Simulation summary

Formula  Space group  Case  Functional  Remark  Result
gas-phase silylation Al(CH3CH(CH3)O)(CH3)2 + Si2H6 → Al(CH3CH(CH3)O)(SiH3)(CH3) + SiH3CH3  -  -  transition-state theory with Eckart tunneling on r²SCAN-D4//ωB97X-D3(BJ)  not checked against measurements  log₁₀[k∞(100 °C)/(cm³ molec⁻¹ s⁻¹)] -34.4; log₁₀[k∞(200 °C)/(cm³ molec⁻¹ s⁻¹)] -30.6; log₁₀[k∞(300 °C)/(cm³ molec⁻¹ s⁻¹)] -28.0; log₁₀[k∞(400 °C)/(cm³ molec⁻¹ s⁻¹)] -26.2
CH3C overlayer on CoAl(110) with both Al and Co exposed  -  in-plane cell area 0.91 nm²  r²SCAN+rVV10//rev-vdW-DF2  not checked against measurements; the program warned about an electronic state; the slab's lower magnetic state isn't used  adsorbate formation energy averaged over the layer, 5.5 nm⁻², with chemical potentials set by CH4(g) and H2(g) 1.41 eV; adsorbate formation energy averaged over the layer, 6.6 nm⁻², with chemical potentials set by CH4(g) and H2(g) 1.53 eV; adsorbate formation energy averaged over the layer, 7.7 nm⁻², with chemical potentials set by CH4(g) and H2(g) 1.72 eV; adsorbate formation energy averaged over the layer, 8.8 nm⁻², with chemical potentials set by CH4(g) and H2(g) 1.88 eV
amorphous Ga-Zn oxide (Ga:Zn = 5:1)  -  O vacancy (charge +1; the missing O was bonded to 3 Ga; nearest metals Ga at 1.6 Å, Ga at 1.7 Å, Ga at 2.6 Å, Ga at 3.3 Å and Ga at 3.4 Å)  HSE06 on r²SCAN geometries  not checked against measurements; a learned potential made the glass; the structure isn't a minimum in HSE06; this form is never the stable one in HSE06  standard deviation σ of the entire In, Ga and H hyperfine pattern in ESR 49.2 mT; square root of the second central moment of the full EPR spectrum due to In, Ga and H hyperfine interactions without the nucleus contributing most 30.2 mT; normalized participation ratio of the spin density (~170-atom cell) 0.042
the reactant complex of the gas-phase reaction Hf(N(CH3)2)3Cp + HOSiH2OSiH2OH → Hf(OSiH2OSiH2OH)(N(CH3)2)2Cp + HN(CH3)2  -  singlet; second reactant: a molecular model of a pair of neighbouring silanols; surface modeled: silica  ωB97X-D3(BJ)  -  S_rel (298 K, 1 bar, separated reactants as zero) -223.5 J/(mol K); Hirshfeld partial charge summed over the first reactant's atoms 0.20 e
P substituting for the Si atom at a dangling-bond site (three O back bonds) near the interface between SiO2 and the polar faces of 4H-SiC  -  depth 4.6 Å from interface 1 into amorphous SiO2, 4H-SiC Si face (0001)  r2SCAN  one site in one model; one charge is only metastable; the same calculation in HSE06 missed its lab check  defect level (+1/0) above EV of 4H-SiC -0.57 eV
diamond cubic Si  Fd-3m  C_i-Ge_Si, charge +1, spin 1/2, about Cs symmetry, nucleus: Si with 4 Si at 2.34 to 2.36 Å, 3.31 Å from the atom with the most spin, mean of 2 alike  DD-PBE0 on HSE06 geometries  sensitive to the k-mesh; rough, as it's sensitive to the k-mesh; the isotropic part lacks core polarization  isotropic part of the ²⁹Si hyperfine tensor -22.7 MHz; anisotropic ²⁹Si hyperfine constant b (A∥ = a + 2b) -5.20 MHz
gas-phase dissociative electron attachment e⁻ + Ge(allyl)Cl3 → GeCl3⁻ + allyl  -  -  PBE0-D3(BJ)//ωB97X-D3(BJ)  not checked against measurements  thermodynamic threshold (T = 0 K) -1.20 eV
tetragonal rutile SnO2  -  Pt_Sn center, in the q = 0 charge state  r2SCAN  such values missed their lab check  initial-state O 1s core-level shift (CLS) in binding energy vs. pristine bulk, mean over 6 atoms 2.0 Å from the defect centre 0.32 eV; initial-state O 1s core-level shift (CLS) in binding energy vs. pristine bulk, mean over 4 atoms 3.6 Å from the defect centre 0.01 eV
amorphous InGaZnO4 of low density (5.24 g/cm³)  -  In atom (with a share of the trapped electrons; neighbours O at 2.15, 2.26 and 2.30 Å; nearest metal In at 2.97 Å; 2.27 Å from the defect) at an O vacancy holding one H (charge -1; as H on metal; the missing O was bonded to 2 In and 2 Zn; nearest metals Zn at 2.1 Å, In at 2.2 Å, In at 2.3 Å, Zn at 2.3 Å and Ga at 3.4 Å)  LAK on r²SCAN geometries  such values missed their lab check, which had only other elements; a learned potential made the glass; it may ionize in a larger cell; metals trap two of the electrons, and in HSE06 such forms are almost never as stable as charge +1; the sign means little, as η is near 1  ¹¹⁵In quadrupole coupling C_Q (eQV_zz/h) 358 MHz; quadrupolar asymmetry parameter ηQ 0.94
formation of the [RuO(O2)(OH)3]⁻ anion by H⁺ release from aqueous [RuO(O2)(OH)2(H2O)]  -  ligand, in any protonation state: peroxide  r²SCAN-D4/SMD//B3LYP-D4 with 12 explicit outer waters  the same calculation in ωB97M-V/SMD missed its lab check; the method's mean absolute error on like measurements is 2.6 log units; a ligand is largely a radical, so the oxidation state is only formal  acid dissociation exponent at 25 °C 7.6
the Σ17 (334)[1-10] symmetric tilt grain boundary in fcc Cu  -  -  r2SCAN  not checked against measurements; a lower structure may exist; may depend on the cell's size  work of separation (W_sep) 2.83 J/m²
gaseous C2H3  -  name: vinyl radical  ωB97M-V//ωB97X-D3(BJ)  -  AIE 8.45 eV; adiabatic electron affinity (AEA) 0.70 eV